First-principles data

According to HSE06, As on B's site next to C on As's site in cubic BAs (F-43m) (in its lowest form at each charge) (remark: not checked against measurements) has an Ω_rel for q = -1 with E_F at the valence-band maximum of 0.7 Å³, a relaxation volume in charge state -1 with the Fermi level at the conduction band minimum of 1.8 Å³, a linear strain dependence of the formation energy under in-plane biaxial tension on (001), defect charge -1, Fermi level pinned at the valence band edge of -10 meV/%, a strain sensitivity of the defect formation energy under [110] uniaxial tensile stress, signed minimum over orientations (q = -1, Fermi level at VBM) of -62 meV/% and a max ∂E_form/∂ε for [110] uniaxial stress, tension positive, maximum taken over orientations, charge state q = -1, ε_F = VBM of 53 meV/%.

According to r2SCAN, hexagonal CdSe (P6_3mc) (wurtzite phase, under pure shear stress on the (10-10) plane in the [-12-10] direction) has a volumetric strain at a shear strain of 21% of -2.9 %, a volumetric strain at a shear strain of 24.5% of -4.1 %, a volumetric strain at a shear strain of 28% of -5.3 %, a volumetric strain at a shear strain of 31.5% of -6.6 % and a volumetric strain at a shear strain of 35% of -7.9 %.

According to TASK, an N vacancy with added H and F near the interface of Si3N4 on the polar faces of GaN (1.2 Å into amorphous Si3N4 from interface 1 (Ga face, (0001), of GaN)) (remark: one site in one model; shallow levels aren't counted) has a stable charge state at the VBM of GaN of 3 e and a favored charge state under n-type-limit conditions, E_F = E_C of GaN of 1 e.

At the DD-r2SCAN level, interstitial iron (Fe_{i}) in α-Al2O3 (M_tot = 2 μ_B at q = +4, M_tot = 1 μ_B at q = +3) (remark: an unsure charge correction) shows a ΔQ (+4/+3) of 1.02 amu^½ Å and a max. atomic displacement, +4/+3 of 0.06 Å.